First-principles data

r2SCAN+rVV10 predicts that AgSnBi (space group R3̄m) has a minimum silver–tin bond distance d_min of 2.76 angstrom and a minimum silver–bismuth bond distance d_min of 3.00 angstrom.
r2SCAN meta-GGA gives Fe₂Pd₈Cu (space group C2/m) a minimum iron–palladium bond distance d_min of 2.59 angstrom and a minimum palladium–copper bond distance d_min of 2.63 angstrom.
r2SCAN+rVV10 predicts that C₂₆H₂₉NO₆ (space group P1) has a minimum hydrogen–oxygen bond distance d_min of 0.98 angstrom, a minimum carbon–hydrogen bond distance d_min of 1.08 angstrom, a minimum hydrogen–nitrogen bond distance d_min of 1.08 angstrom, a minimum carbon–oxygen bond distance d_min of 1.26 angstrom and a smallest carbon–carbon separation d_min of 1.33 angstrom.
r2SCAN meta-GGA predicts that CaNi₆Al₁₂ (space group R3̄m) has a minimum nickel–aluminum bond distance d_min of 2.36 angstrom and a minimum calcium–aluminum bond distance d_min of 3.19 angstrom.